Calculations on *C2H4 + *O → *CH2CH + *OH on Mo(110) with optB88-vdW//rev-vdW-DF2 (remark: not checked against measurements) yield a reaction energy with each species adsorbed separately of 0.67 eV.